Calculated properties

Crystal & Symmetry & Functional & Transverse elastic wave velocity in the polycrystal [km/s] & Debye temperature from elastic constants [K] \\
\hline
SrCaMo2O8 & #82 & GGA-PBEsol & 2.775 & 387.1 \\
Ag2HgGeTe3S & #1 & PET-OMAD-S (machine-learned potential) & 1.319 & 144.2 \\